First-principles data

HSE06 ΔSCF on r2SCAN+rVV10 geometries gives a surface O atom (bonded to H and Zr, and to Hf of the adsorbate; 0.4 Å above the adsorbate-free surface's top heavy atom) beside intact adsorbed HfCp(NMe2)3 on hydroxyl-covered monoclinic ZrO2(-111) with a bridging OH density of 4.5 × 10¹⁴ cm⁻² (coverage 0.75 per nm²) (remark: its lab check passed, but had no case like this; partly dissociated, with a bond stretched by over 18%; at best metastable, as a reacted form is lower; a bond of the surface opens) an EB(O 1s) (adsorbate-free surface E_vac = 0, calibrated to one experimental line) of 535.98 eV and an O 1s core-level shift with respect to the substrate line of 1.35 eV.